Calculated properties

crystal, space group, theory, DOS within ~0.4 eV of E_F [states/eV per atom]
CrAlZr₆O₂, Amm2, vdW-DF3-opt1, 0.740
BiScS₂, C2/c, HSEsol, 0.121